Calculated properties

| Compound | Symmetry | System | Method | Result |
|---|---|---|---|---|
| Y3AlTe6 | R-3, #148 | external pressure of 1 GPa | LC-ωPBE | calculated Eg^dir 6.178 eV |
| MnFeCoNi5 | P4/mmm, #123 | - | DFT-PBEsol | electronic DOS in a window of about ±0.2 eV centered on the Fermi energy 0.845 states/eV per atom; spin polarization near the Fermi level -24.38 %; highest spin magnetic moment among all atomic sites 3.153 μB |